monoclinic Ga2Se2S3 (No. 8); rev-vdW-DF2 (remark: doubtful: it includes the strain energy of another functional's geometry); mixing enthalpy with respect to I4/m Ga2Se5 and I4/m Ga2S5: -45.59 meV atom⁻¹
rhombohedral In2Ga3PSb4 (No. 160), (11-20) surface plane, 4.3 Å thick; r2SCAN; ionization potential (IP): 5.21 eV
monoclinic Lu2Si2O7 (No. 14); HSE06; cell length a: 4.709 Å; lattice parameter b: 10.66 Å; c: 5.511 Å
hexagonal BaAgBi (No. 187); LDA (remark: doubtful: it includes the strain energy of another functional's geometry); ΔHf: -0.63 eV atom⁻¹
orthorhombic Fe5NiAl6 (No. 65); PBEsol; ΔHf: -0.42 eV atom⁻¹
TbNiSb2 (P4/nmm), (100) surface, 8.6 Å film; HSE06; calculated band gap: 0.00 eV
MnCoGe (P63/mmc); HSE06; calculated band gap: 0.00 eV
beta-Ni2P2O7; r2SCAN (remark: not the ground state); net magnetic moment μ: 0.36 Bohr magnetons per atom